DFT results

Hf3MoCN3 (space group Amm2) by MACE-MPA-0 (machine-learned potential) => polycrystalline shear modulus in the Voigt-Reuss-Hill approximation 134.7 GPa, VRH Young's modulus 344.3 GPa, Voigt-Reuss-Hill Poisson ratio ν_VRH 0.279, longitudinal wave velocity of the polycrystalline aggregate 5.956 km s⁻¹, S-wave velocity of the polycrystalline material 3.300 km s⁻¹, Debye temperature from elastic wave velocities 484.8 K
Ag2HgGeS2Te2 (space group C2) by DFT-PBEsol => polycrystalline shear modulus in the Voigt-Reuss-Hill approximation 14.72 GPa, VRH Young's modulus 39.90 GPa, Voigt-Reuss-Hill Poisson ratio ν_VRH 0.355, longitudinal wave velocity of the polycrystalline aggregate 3.201 km s⁻¹, S-wave velocity of the polycrystalline material 1.518 km s⁻¹, Debye temperature from elastic wave velocities 171.1 K
Sc3TlIn2Te6 (space group C2/m) by DFT-PBEsol => polycrystalline shear modulus in the Voigt-Reuss-Hill approximation 24.18 GPa, VRH Young's modulus 59.79 GPa, largest normal-mode wavenumber at the simulation cell's Brillouin-zone center 239.6 cm-1, ScInTe2–ScTlTe2 mixing energy (R-3m endmembers as reference) 1.258 meV per atom, Voigt-Reuss-Hill Poisson ratio ν_VRH 0.236, longitudinal wave velocity of the polycrystalline aggregate 3.338 km s⁻¹
TiCu2Ga (space group P63/mmc) by SevenNet-l3i5 (machine-learned potential) => polycrystalline shear modulus in the Voigt-Reuss-Hill approximation 31.77 GPa, VRH Young's modulus 88.04 GPa, C11 183.6 GPa, C12 136.9 GPa, C13 82.90 GPa, C33 188.2 GPa
Ti3Ir2NiGa3 (space group P-62m) by MACE-MPA-0 (machine-learned potential) => polycrystalline shear modulus in the Voigt-Reuss-Hill approximation 64.66 GPa, VRH Young's modulus 169.0 GPa, C11 240.7 GPa, C12 115.3 GPa, C13 107.1 GPa, C33 186.3 GPa
Li2BaSbP (space group I4mm) by PET-MAD-S 1.6 (machine-learned potential) => polycrystalline shear modulus in the Voigt-Reuss-Hill approximation 33.96 GPa, VRH Young's modulus 78.73 GPa, C11 89.28 GPa, C12 17.96 GPa, C13 18.16 GPa, C33 63.40 GPa
Mg6Al2N (space group Fm-3m) by PET-OMat-S (machine-learned potential) => polycrystalline shear modulus in the Voigt-Reuss-Hill approximation 33.78 GPa, VRH Young's modulus 84.02 GPa, C11 89.49 GPa, C12 37.24 GPa, C44 40.11 GPa, Voigt-Reuss-Hill Poisson ratio ν_VRH 0.244
Ca3Sr3As4P2 (space group P-62m) by PET-OMAD-S (machine-learned potential) => polycrystalline shear modulus in the Voigt-Reuss-Hill approximation 25.49 GPa, VRH Young's modulus 64.71 GPa, C11 78.31 GPa, C12 36.56 GPa, C13 27.22 GPa, C33 82.11 GPa